DFT results

SiO2/Si(111), Si atom (bonded to 4 O at 1.59 to 1.64 Å; 4.0 Å from the defect's centre; 2.2 Å into the amorphous SiO2 from the interface) at an O dangling bond (backed by one Si) (charge 0; spin moment 1 μB; 4.2 Å into the amorphous SiO2 from the interface) in a stack by PBEsol ΔSCF on HSE06 geometries (remark: atoms' shifts narrowly missed their lab check; one small model of the interface; atoms move off their sites; the defect has rebonded away from its first site; the frozen core made Si's shifts 12% too large in test molecules; includes this model's interface dipole) → silicon 2p chemical shift excluding final-state screening, referred to the average photoemission line inside the Si without the defect 1.53 eV, contribution of final-state effects to ΔEB(Si 2p), measured from the mean EB inside the Si without the defect 1.97 eV
CHCHCHCHCH* → CHCHCH* + C2H2* on Co/Si-terminated CoSi2(110) by rev-vdW-DF2 (remark: this method missed its lab check) → forward barrier Ea,fwd, referenced to the adsorbed reactant 0.89 eV
[Zr(C2H4NO2)(OH)(H2O)4]2+ in water, pentagonal bipyramidal, singlet, ligand bound by 1 O on N and 1 carbonyl O, protonated at amide N; ligand, in any protonation state: acetohydroxamate by B3LYP-D4/C-PCM with no outer waters → harmonic wavenumber of the highest-frequency mode 3857 cm⁻¹
amorphous In-Zn mixed oxide with a molar In-to-Zn ratio of 1:3, Zn atom (bonded to 4 O; 3.07 Å from the defect) at an O vacancy (charge 0; the missing O was bonded to 1 In and 3 Zn; nearest metals Zn at 1.6 Å, Zn at 1.8 Å, Zn at 1.8 Å, In at 2.6 Å and Zn at 3.1 Å) by HSE06 on r2SCAN geometries (remark: such values missed their lab check; a learned potential made the glass; the sign means little, as η is near 1) → electric quadrupole interaction constant C_Q(⁶⁷Zn) 24.7 MHz
the reaction H2* → 2 H* on Rh(111) precovered with 4.0 CHC per nm², 1.01 nm² cell by rev-vdW-DF2 (remark: not checked against measurements; the surface itself rearranges; an adsorbed state may be short-lived) → reaction energy with each species adsorbed separately -0.79 eV
single strontium atom on free-standing graphene with a divacancy whose 4 rim atoms alternate N, O, N, ... by HSE06+rVV10 on r2SCAN+rVV10 geometries (remark: not checked against measurements; leaving the opening costs more) → permeation barrier across the sheet, referenced to the landing site 2.10 eV
tetragonal MgZnSe2 (No. 115), Pb incorporated on the Zn sublattice (PbZn), ordered compound, μi set to the pure elements by r2SCAN+rVV10 with HSE06 band edges (remark: not checked against measurements) → formation energy with the Fermi level at midgap 1.41 eV, equilibrium charge state for a mid-gap Fermi level 0.00 e
regular Si-O bond near the interface of orthorhombic Hf0.5Zr0.5O2(100) on amorphous SiO2, 0.6 Å into the amorphous SiO2 from interface 1, total charge 0, reaction: Si-O + HCl → Si-Cl + H-O by RPBE + transition-state theory with a kT/h prefactor (remark: one path at one site in one model; not checked against measurements) → common logarithm of the forward rate coefficient in s⁻¹, with zero-point correction, at 125 °C -25.3, common logarithm of the forward rate coefficient in s⁻¹, with zero-point correction, at 400 °C -9.5, base-10 logarithm of the reverse rate constant (s⁻¹) including zero-point energy at 125 °C -9.3, base-10 logarithm of the reverse rate constant (s⁻¹) including zero-point energy at 400 °C 0.0
α-cristobalite SiO2(101) with 4.9 single silanols per nm², Ga atom (in ClGa; bonded to Cl, and to 2 O of the surface) of the adsorbed product of the step O-GaCl2* + H → O-GaCl* + HCl (earlier: GaCl3 monomer binds at O-H and loses Cl as HCl), coverage 0.61 per nm² by r2SCAN+rVV10 (remark: the product may have lower forms) → Ga–Cl bond length 2.20 Å, shortest Ga(adsorbate)–O(surface) bond length 1.82 Å, longest adsorbate–surface Ga–O bond 2.16 Å, Δz above the uppermost heavy atom of the adsorbate-free surface 1.0 Å
monoclinic HfO2 (No. 14), Y incorporated on the Hf sublattice adjacent to interstitial H (Y_Hf–H_i), charge -1, spin 1/2, about C1 symmetry, nucleus: Hf with 7 O at 2.07 to 2.25 Å, 3.19 Å from the atom with the most spin by r2SCAN on HSE06 geometries (remark: this charge is never the stable one) → Voronoi spin population of the atom 0.157 electrons
AlF3 + (CH3)3CNH2 → Al((CH3)3CNH)F2 + HF (protonolysis, gas phase) by collision-limit rate theory on PW6B95-D3(BJ)//ωB97X-D3(BJ) (remark: the same calculation in ωB97M-V missed its lab check on rates; no saddle was found, and the real rate may be far lower; the pair may be trapped as a complex) → upper limit to log₁₀ k at 100 °C (high-pressure limit, k in cm³ molecule⁻¹ s⁻¹) -20.8, upper limit to log₁₀ k at 200 °C (high-pressure limit, k in cm³ molecule⁻¹ s⁻¹) -18.6, upper limit to log₁₀ k at 300 °C (high-pressure limit, k in cm³ molecule⁻¹ s⁻¹) -17.2, upper limit to log₁₀ k at 400 °C (high-pressure limit, k in cm³ molecule⁻¹ s⁻¹) -16.1
amorphous In-Ga-Zn oxide (In:Ga:Zn = 5:1:6), Zn atom (bonded to 4 O; 3.77 Å from the defect) at an O vacancy holding one H (charge +1; as H on metal; the missing O was bonded to 2 In and 2 Zn; nearest metals Zn at 1.7 Å, In at 2.0 Å, In at 2.6 Å, Zn at 2.8 Å and Zn at 3.0 Å) by r2SCAN meta-GGA (remark: not checked against measurements; a learned potential made the glass; without the cell's charged background, about 0.2 eV higher per unit of positive charge; with the core hole its sign may differ) → Zn 1s binding energy shift without final-state effects, relative to the Zn average in the defect-free film 0.33 eV, Zn 1s binding energy shift without final-state effects, relative to the same atom in the absence of the defect 0.11 eV
rutile GeO2 (P42/mnm), Al on Ge's site next to Si on Ge's site, charge -1, atom: Si with 6 O at 1.76 to 1.85 Å, part of the defect by PBEsol ΔSCF on r2SCAN geometries (remark: such values missed their lab check; the frozen core may make Si's shifts 10 to 20% too large) → Si 2p XPS chemical shift vs. Si on the Ge site (q = 0) -0.43 eV
an extra Be atom in amorphous Ti38B25N37, relaxed from the largest voids, mean over sites by r2SCAN meta-GGA (remark: not checked against measurements; a learned potential made the glass) → solution energy with respect to elemental bulk Be -0.26 eV
reaction Al(CH3CH(CH2)CH3)3* → Al(CH3CH(CH2)CH3)2* + CH3CH(CH2)CH3* on Al/Sc-terminated Al3Sc(111) precovered with 2.0 (MeCp) per nm², 2.03 nm² of surface per periodic cell by harmonic transition-state theory on rev-vdW-DF2 (remark: this method missed its lab check on clean surfaces' barriers; the surface itself rearranges; may be too fast, as any rise to the separated fragments isn't counted) → lg(k_fwd/s⁻¹) at 200 °C 7.6, lg(k_fwd/s⁻¹) at 300 °C 8.4, lg(k_fwd/s⁻¹) at 400 °C 8.9
C (Fd-3m), Mg on C's site next to S on C's site, charge 0, atom: C with 3 C at 1.47 to 1.55 Å and 1 Mg at 1.80 Å, 1.8 Å from the defect by r2SCAN ΔSCF (remark: such values missed their lab check; one k-point can split like atoms by about 0.3 eV) → C 1s core-electron binding energy shift (ΔCEBE) relative to the pristine lattice -2.85 eV, initial-state contribution to the C 1s core-level shift relative to the perfect crystal -2.66 eV, screening contribution to the C 1s binding-energy shift with respect to the pristine crystal -0.19 eV
isolated W adatom on Pt(111) covered with 0.25 ML of I by GGA-PBEsol (remark: it has partly or wholly broken a bond of the surface; the added element's arrangement is assumed) → dTS(ad–Pt), shortest, lowest-barrier hop 2.35 Å, saddle-point height over the outermost atom of the clean surface, lowest-energy hopping path -0.48 Å, q_Bader(TS), lowest-barrier hop 1.25 e, abs(ms) of the adatom from Hirshfeld partitioning, saddle point of the lowest-barrier hop 0.00 μB
Ge(111), with one H on each top Ge atom, etch step (*Ge)GeBr3 + Br2(g) → *GeBr + GeBr4(g) (Br2 breaking the last Ge-Ge back bond), 1.25 nm² cell by rev-vdW-DF2//r2SCAN+rVV10 (remark: not checked against measurements) → reaction energy ΔEr (free reactants → free products) -1.44 eV
F at the Σ3 (111)[1-10] symmetric tilt grain boundary (coherent twin) in fcc Al, substituting for Al, 1.21 solute atoms per nm² by r2SCAN meta-GGA (remark: the solute's site lies off the boundary plane) → closest F-Al approach 1.94 Å, grain boundary expansion relative to the clean boundary, measured along the boundary normal 0.05 Å
4H-SiC (No. 186), O incorporated on the C sublattice adjacent to Ti incorporated on the Si sublattice (OC–TiSi), 4H polytype, charge -1, spin 1/2, on the hexagonal site of C and the quasi-cubic site of Si, about Cs symmetry, nucleus: Si with 4 C at 1.85 to 1.89 Å, 2.93 Å from the atom with the most spin, mean of 2 alike by DD-PBE0 on HSE06 geometries (remark: the isotropic part lacks core polarization) → A_iso(²⁹Si) -23.2 MHz, silicon-29 dipolar hyperfine coupling constant (A∥ − A_iso)/2 -0.77 MHz
bare (010) surface of β-Ga2O3 in a reconstructed form, recoil ejection of Ga from the surface, momentum imparted along the outward normal to Ga lying 0.29 Å below the uppermost atom and held to the surface by 4 Ga-O bonds, 1.37 nm² surface cell at 0 K by r2SCAN molecular dynamics (remark: not checked against measurements; it probably comes clear as an ion, and the cost of making it neutral is counted) → estimated final outward KE of ejected Ga following a recoil of 14.6 eV 0.94 eV
polar Pca2₁ ZrO2 containing Ga on 6.25% of cation sites together with compensating O-site vacancies on 1.56% of O sites, epitaxially strained to the (111) plane of the polar phase at +2% biaxial strain, in its own lowest-energy orientation, single Zr30Ga2O63 SQS by r2SCAN+rVV10 → V per cation 34.37 Å³, average in-plane stress (positive = tensile, negative = compressive) 4.6 GPa
non-polar Pbcn phase of HfO2 with 12.5% of the cations replaced by La and 3.12% of the O sites vacant for charge compensation, epitaxially strained to the (001) plane of the polar phase at -2% biaxial strain, in its own lowest-energy orientation, single Hf28La4O62 SQS by r2SCAN meta-GGA (remark: not checked against measurements; the polar phase is strongly distorted) → ΔE vs. polar Pca21 film -2.0 meV per formula unit
first saddle point on the reaction path for Ge–O bond rupture by H3PO4 in water-solvated Ge(OH)3-OGe(OH)3 (cluster model for GeO2), 4 further explicit waters, etchant at 1 mol/L, associative path; at this point: Ge-O forms by ωB97M-V/SMD//B3LYP-D4 → Ge-O WBO (bond to leaving group) 0.68, IAO net charge q(Ge) of the central atom 1.75 e, q_IAO(leaving O) -0.92 e, bond order (Wiberg) of the nascent Ge–O bond 0.22
gas-phase abstraction Ru(CH3)Cp(CO)2 + CH3 → Ru(CH2)Cp(CO)2 + CH4 by ωB97M-V//ωB97X-D3(BJ) → ratio of the Eckart tunneling-corrected to the uncorrected rate constant for the highest TS at 100 °C 9.9, ratio of the Eckart tunneling-corrected to the uncorrected rate constant for the highest TS at 200 °C 3.8, ratio of the Eckart tunneling-corrected to the uncorrected rate constant for the highest TS at 300 °C 2.4, ratio of the Eckart tunneling-corrected to the uncorrected rate constant for the highest TS at 400 °C 1.9
amorphous In-Ga mixed oxide with a molar In-to-Ga ratio of 1:2, O atom (bonded to 2 In and 1 Ga; 2.60 Å from the defect) at an O vacancy (charge +2; the missing O was bonded to 2 In and 1 Ga; nearest metals Ga at 2.0 Å, In at 2.1 Å, In at 2.5 Å, In at 3.0 Å and In at 3.2 Å) by r2SCAN meta-GGA (remark: not checked against measurements; a learned potential made the glass; without the cell's charged background, about 0.2 eV higher per unit of positive charge; with the core hole its sign may differ) → O 1s binding energy shift without final-state effects, relative to the O average in the defect-free film 0.39 eV, O 1s binding energy shift without final-state effects, relative to the same atom in the absence of the defect 0.48 eV
protonolysis reaction WO(OH)2Cl2(g) + H2O(g) → WO(OH)3Cl(g) + HCl(g) by PW6B95-D3(BJ)//ωB97X-D3(BJ) (remark: the same calculation in ωB97M-V missed its lab check on transition metals' reaction enthalpies) → molar reaction enthalpy ΔrH at T = 298 K 14.7 kJ/mol
O vacancy near the interface of monoclinic HfO2(001) on amorphous SiO2, a-SiO2 side of interface 1, d = 6.2 Å by r2SCAN meta-GGA (remark: one site in one model; shallow levels aren't counted; includes a wider rearrangement of the stack) → preferred charge state with EF at the top of the valence band of monoclinic HfO2 2 e
In2O3(111) (bixbyite, Ia-3, clean surface), etch step *OH + *OH → *O + H2O(g) (H2O forming from OH and a neighbouring OH; once the site has reacted with 2 HBr), computational cell spanning 1.78 nm² in the surface plane by transition-state theory on rev-vdW-DF2//r2SCAN+rVV10 (remark: not checked against measurements; the initial surface may have a lower form; the products lie above the transition state) → lg(k/s⁻¹) for surmounting the energy barrier at 25 °C -9.0, lg(k/s⁻¹) for surmounting the energy barrier at 250 °C 0.4, lg(k/s⁻¹) for surmounting the energy barrier at 600 °C 5.4
a single Au adatom at a close-packed step of Nb(110) by GGA-PBEsol → distance to the closest Nb atom at the foot of the step 2.64 Å, Bader atomic charge at the step foot -0.89 e, absolute Hirshfeld spin magnetic moment at the base of the step 0.00 μB
Si(GeH3)(OH)2–GeH3 + H2O (aqueous Si–Ge cleavage, SiGe cluster model), pure water, 6 explicit water molecules added, via the associative pathway by r2SCAN-D4/SMD//B3LYP-D4 (remark: this method missed its lab check) → relative Gibbs energy of the pre-reactive complex (25 °C, separated reactants as zero) 3.7 kJ/mol, relative Gibbs energy of TS1 (Si-O formation, 25 °C, separated reactants taken as zero) 54.1 kJ/mol, free energy of intermediate 1 (adduct) at 25 °C with respect to the separated reactants 47.8 kJ/mol, free-energy change from the separated reactants to the second transition state (Si–Ge bond scission accompanied by hydrogen transfer) at 25 °C 57.0 kJ/mol, Gibbs free energy of the second intermediate (bond cleaved, new group on the central atom) relative to the separated reactants at 25 °C 31.0 kJ/mol, Gibbs free energy change from the separated reactants to the product complex at 25 °C -86.8 kJ/mol
amorphous Ga-Zn oxide (Ga:Zn = 5:1), O atom (bonded to 3 Ga; 3.19 Å from the defect) at an O vacancy holding one H (charge -1; as H on metal; the missing O was bonded to 3 Ga; nearest metals Ga at 1.6 Å, Ga at 1.7 Å, Ga at 2.2 Å, Ga at 3.2 Å and Ga at 3.3 Å) by LAK on r2SCAN geometries (remark: such values missed their lab check; a learned potential made the glass; metals trap two of the electrons) → oxygen-17 quadrupolar coupling C_Q 5.28 MHz